We ran optB88-vdW on rev-vdW-DF2 geometries on an ordered monolayer of the alcohol C8H18O (R-OH → RO* + ½ H2, R = octyl) on pristine Ni(111) (3.85 molecules per nm², 1 per cell) (remark: not checked against measurements; uncertain by about 0.2 μB) and found that its change in the ferromagnetic slab's spin magnetic moment on monolayer formation is 0.1 μB per molecule.